Calculated properties

- glassy InGaZnO₄, O atom (bonded to 1 In, 1 Ga and 2 Zn; 3.84 Å from the defect) at interstitial H (charge -1; as a hydroxyl; nearest metals Zn at 2.3 Å, Ga at 2.5 Å, Zn at 2.8 Å, Ga at 2.9 Å and Ga at 3.2 Å): r2SCAN (remark: not checked against measurements; a learned potential made the glass; it may ionize in a larger cell; metals trap two of the electrons, and in HSE06 such forms are almost never as stable as charge +1; includes a lasting rearrangement of the glass; without the cell's charged background, about 0.2 eV higher per unit of positive charge; with the core hole its sign may differ) initial-state O 1s binding-energy shift (relative to its element's mean in the defect-free film) 0.46 eV, initial-state O 1s binding-energy shift (relative to the same atom without the defect) -0.09 eV